Density: theory against experiment

Nd2Te3 (Pnma): calculated: r2SCAN+rVV10 6.86 g/cm³; HSEsol 7.06 g/cm³; r2SCAN 6.74 g/cm³ | lab: 7 g/cm³ (orthorhombic, 298 K)
Na2ZnSn2S6 (Fdd2): calculated: r2SCAN+rVV10 3.26 g/cm³ | lab: 3.239 g/cm³ (orthorhombic, calculated from X-ray cell); 3.231 g/cm³ (orthorhombic, calculated from X-ray cell)
Ca3Be2(HPO4)2(PO4)2·4H2O (P21/c): calculated: r2SCAN 2.56 g/cm³ | lab: 2.53 g/cm³ (fransoletite, X-ray cell)
Mn23C6 (Fm-3m): calculated: r2SCAN 7.34 g/cm³ | lab: 7.478 g/cm³ (X-ray); 7.53 g/cm³ (X-ray density)